{"compound": "PdNi3", "space_group": "Pmmm", "method": "MEAM (force field)", "lowest q = 0 optical phonon frequency ν_opt (minus sign if imaginary) [cm^-1]": 136.5}
{"compound": "TaNbN2", "space_group": "P-6m2", "method": "DFT (LDA)", "lowest q = 0 optical phonon frequency ν_opt (minus sign if imaginary) [cm^-1]": 187.6}
{"compound": "Cd2HgSSe2", "space_group": "Imm2", "method": "DFT (PBEsol)", "lowest q = 0 optical phonon frequency ν_opt (minus sign if imaginary) [cm^-1]": 28.67}
{"compound": "Al6Ni2TaTi3", "space_group": "P2/m, No. 10", "method": "SevenNet-0 (machine-learned potential)", "lowest q = 0 optical phonon frequency ν_opt (minus sign if imaginary) [cm^-1]": 53.70}
{"compound": "Sb2Te3", "space_group": "Pnma, No. 62", "method": "PET-OMat-S+D3(BJ) (machine-learned potential)", "lowest q = 0 optical phonon frequency ν_opt (minus sign if imaginary) [cm^-1]": 12.78}
{"compound": "Y2ScInN4", "space_group": "R-3m", "method": "PET-OMAD-S (machine-learned potential)", "lowest q = 0 optical phonon frequency ν_opt (minus sign if imaginary) [cm^-1]": 94.71}
{"compound": "SbVTe4", "space_group": "Pmn21, No. 31", "method": "PET-OMAD-S (machine-learned potential)", "lowest q = 0 optical phonon frequency ν_opt (minus sign if imaginary) [cm^-1]": 18.51}
{"compound": "AgCuNiSn", "space_group": "F-43m", "method": "DFT (PBE)", "lowest q = 0 optical phonon frequency ν_opt (minus sign if imaginary) [cm^-1]": 122.3}
{"compound": "In2MgSb", "space_group": "Cm, No. 8", "method": "DFT (PBEsol)", "lowest q = 0 optical phonon frequency ν_opt (minus sign if imaginary) [cm^-1]": 47.58}
{"compound": "NaCoOTe", "space_group": "R3m", "method": "DFT (PBEsol)", "lowest q = 0 optical phonon frequency ν_opt (minus sign if imaginary) [cm^-1]": 97.14}
{"compound": "Ta2TiSi6", "space_group": "C222, No. 21", "method": "PET-OMAD-S (machine-learned potential)", "lowest q = 0 optical phonon frequency ν_opt (minus sign if imaginary) [cm^-1]": 112.2}
{"compound": "Pb2GaHg2Pt", "space_group": "R-3m, No. 166", "method": "SevenNet-0 (machine-learned potential)", "remark": "doubtful: it relaxed to a cell whose proportions differ from the given one's by over 8%", "lowest q = 0 optical phonon frequency ν_opt (minus sign if imaginary) [cm^-1]": 25.30}
{"compound": "ordered CuIn0.5Al0.5O2", "space_group": "P-3m1, No. 164", "method": "MACE-MPA-0 (machine-learned potential)", "lowest q = 0 optical phonon frequency ν_opt (minus sign if imaginary) [cm^-1]": 48.46}
{"compound": "ScYN2", "space_group": "P4/mmm, No. 123", "method": "DFT (PBE)", "lowest q = 0 optical phonon frequency ν_opt (minus sign if imaginary) [cm^-1]": -135.2}
{"compound": "In2Hf2O7", "space_group": "C2/m", "method": "SevenNet-l3i5 (machine-learned potential)", "lowest q = 0 optical phonon frequency ν_opt (minus sign if imaginary) [cm^-1]": 44.14}
{"compound": "WTa4C5", "space_group": "I4/m, No. 87", "method": "PET-OMAD-S (machine-learned potential)", "lowest q = 0 optical phonon frequency ν_opt (minus sign if imaginary) [cm^-1]": -62.96}
{"compound": "FeCrTe2", "space_group": "P-3m1, No. 164", "method": "SevenNet-0 (machine-learned potential)", "lowest q = 0 optical phonon frequency ν_opt (minus sign if imaginary) [cm^-1]": 56.14}
{"compound": "Hf5C2N3", "space_group": "R-3m, No. 166", "method": "DFT (PBE)", "lowest q = 0 optical phonon frequency ν_opt (minus sign if imaginary) [cm^-1]": 71.83}
{"compound": "Al4GeO8", "space_group": "C2/m", "method": "SevenNet-0 (machine-learned potential)", "lowest q = 0 optical phonon frequency ν_opt (minus sign if imaginary) [cm^-1]": 153.6}
{"compound": "Co2ThAs2", "space_group": "P4/nmm, No. 129", "method": "MACE-MPA-0 (machine-learned potential)", "lowest q = 0 optical phonon frequency ν_opt (minus sign if imaginary) [cm^-1]": 70.72}
{"compound": "CoWHf", "space_group": "Fmmm, No. 69", "method": "MACE-MPA-0 (machine-learned potential)", "lowest q = 0 optical phonon frequency ν_opt (minus sign if imaginary) [cm^-1]": 43.69}
{"compound": "Ti3CN2", "space_group": "C2/m, No. 12", "method": "PET-MAD-S 1.6 (machine-learned potential)", "lowest q = 0 optical phonon frequency ν_opt (minus sign if imaginary) [cm^-1]": 212.3}
{"compound": "Bi3Ca2K5", "space_group": "I4/mmm, No. 139", "method": "PET-OMAD-S (machine-learned potential)", "lowest q = 0 optical phonon frequency ν_opt (minus sign if imaginary) [cm^-1]": 31.29}
{"compound": "CoRh", "space_group": "P63/mmc, No. 194", "method": "DFT (PBEsol)", "lowest q = 0 optical phonon frequency ν_opt (minus sign if imaginary) [cm^-1]": 87.54}
{"compound": "NiPdSi2", "space_group": "Pmn21, No. 31", "method": "MACE-MPA-0 (machine-learned potential)", "lowest q = 0 optical phonon frequency ν_opt (minus sign if imaginary) [cm^-1]": 99.15}
{"compound": "In3Ga2P3As2", "space_group": "Imm2", "method": "DFT (PBE)", "lowest q = 0 optical phonon frequency ν_opt (minus sign if imaginary) [cm^-1]": 42.64}
{"compound": "ScAlO3", "space_group": "C2/m", "method": "SevenNet-l3i5 (machine-learned potential)", "lowest q = 0 optical phonon frequency ν_opt (minus sign if imaginary) [cm^-1]": 110.3}
{"compound": "In2AlPAs2", "space_group": "Cm", "method": "DFT (LDA)", "lowest q = 0 optical phonon frequency ν_opt (minus sign if imaginary) [cm^-1]": 60.01}
{"compound": "ordered Mg0.25Cd0.25Zn0.5O", "space_group": "P3m1, No. 156", "method": "MACE-MPA-0 (machine-learned potential)", "lowest q = 0 optical phonon frequency ν_opt (minus sign if imaginary) [cm^-1]": 51.78}
{"compound": "Co4Fe", "space_group": "C2/m, No. 12", "method": "MEAM (force field)", "lowest q = 0 optical phonon frequency ν_opt (minus sign if imaginary) [cm^-1]": 138.4}
{"compound": "BiInBa2", "space_group": "Amm2, No. 38", "method": "PET-OMAD-S (machine-learned potential)", "lowest q = 0 optical phonon frequency ν_opt (minus sign if imaginary) [cm^-1]": 49.64}
{"compound": "NbTaN", "space_group": "P4/nmm, No. 129", "method": "DFT (PBEsol)", "lowest q = 0 optical phonon frequency ν_opt (minus sign if imaginary) [cm^-1]": 99.90}